Simulation summary

We ran PBEsol on AlBGa2P4 in Pm, no. 6 and found that its average distance from B to its 4 nearest neighbors is 2.069 Å and its average distance from Al to its 4 nearest neighbors is 2.312 Å.

When BAlAsSb in Cm is calculated with PBEsol, the average distance from B to its 4 nearest neighbors is 2.279 Å.

We ran PBE on InGaBAl3N6 in Cm (remark: doubtful: the cells may differ in a second way, such as a distortion that only some of them made, so their differences needn't come from the stated change) and found that its average distance from B to its 4 nearest neighbors is 1.706 Å.

When In6AlBN2P6 in Imm2 is calculated with PBE, the average distance from B to its 4 nearest neighbors is 2.063 Å.